Computed values

| Compound | Space group | Functional | Remark | Enthalpy of mixing ΔH_mix from the Fm3̄m end members AlTe and AlSe [meV/atom] |
|---|---|---|---|---|
| Al₃Te₂Se | C2/m | SevenNet-l3i5 (machine-learned potential) | doubtful: the cell and its end members may not have kept one structure | 6.337 |
| Al6TeSe5 | C2/m | AM05 | doubtful: it includes the strain energy of another functional's geometry | 10.36 |